Within PET-OMAD-S (machine-learned potential), monoclinic Sn3Ge3STe5 (space group Cm, No. 8) is found to have a shear modulus (VRH average) of 19.41 GPa, an E_VRH of 49.24 GPa, a ν (Hill average) of 0.269, a polycrystalline longitudinal sound velocity of 3.129 km s⁻¹, a vt (polycrystal) of 1.760 km s⁻¹ and a θD from the mean sound velocity of 193.2 K.
Within PET-OMAD-S (machine-learned potential), trigonal Ga3Al5N7P (space group P3m1, No. 156) is found to have a shear modulus (VRH average) of 88.79 GPa, an E_VRH of 226.2 GPa, a stiffness matrix element C11 of 288.9 GPa, a stiffness matrix element C12 of 114.4 GPa, a stiffness matrix element C13 of 94.95 GPa and a stiffness matrix element C33 of 311.8 GPa.
Gd2Rh3Al (space group R-3m) was studied in MACE-MPA-0 (machine-learned potential), where its shear modulus (VRH average) equals 43.97 GPa, its E_VRH equals 118.2 GPa, its stiffness matrix element C11 equals 196.6 GPa, its stiffness matrix element C12 equals 83.62 GPa, its stiffness matrix element C13 equals 92.59 GPa and its stiffness matrix element C33 equals 211.8 GPa.
tetragonal Cr-Ir compound CrIr4 (space group I4/m, No. 87) was studied in SevenNet-l3i5 (machine-learned potential), where its shear modulus (VRH average) equals 131.9 GPa, its E_VRH equals 349.9 GPa, its stiffness matrix element C11 equals 478.9 GPa, its stiffness matrix element C12 equals 238.1 GPa, its stiffness matrix element C13 equals 293.1 GPa and its stiffness matrix element C33 equals 413.1 GPa.
Within PET-MAD-S 1.6 (machine-learned potential), La2Au6In (space group Fm-3m) is found to have a shear modulus (VRH average) of 12.16 GPa, an E_VRH of 34.95 GPa, a stiffness matrix element C11 of 140.0 GPa, a stiffness matrix element C12 of 69.02 GPa, a stiffness matrix element C44 of 4.75 GPa and a ν (Hill average) of 0.437.
Within SevenNet-0 (machine-learned potential), Ca3SeTe2 (space group P-3m1) is found to have a shear modulus (VRH average) of 21.01 GPa, an E_VRH of 53.98 GPa, a stiffness matrix element C11 of 68.04 GPa, a stiffness matrix element C12 of 27.24 GPa, a stiffness matrix element C13 of 29.92 GPa and a stiffness matrix element C33 of 66.24 GPa.
ZrZnPbAl (space group Pmmm) was studied in PET-OMat-S (machine-learned potential), where its shear modulus (VRH average) equals 29.72 GPa, its E_VRH equals 79.06 GPa, its ν (Hill average) equals 0.330, its polycrystalline longitudinal sound velocity equals 3.806 km s⁻¹, its vt (polycrystal) equals 1.916 km s⁻¹ and its θD from the mean sound velocity equals 235.5 K.
rhombohedral Cd-Ni compound Cd6Ni (space group R-3, No. 148) was studied in SevenNet-l3i5 (machine-learned potential), where its shear modulus (VRH average) equals 5.15 GPa, its E_VRH equals 15.00 GPa, its stiffness matrix element C11 equals 66.40 GPa, its stiffness matrix element C12 equals 57.07 GPa, its stiffness matrix element C13 equals 51.75 GPa and its stiffness matrix element C33 equals 61.35 GPa.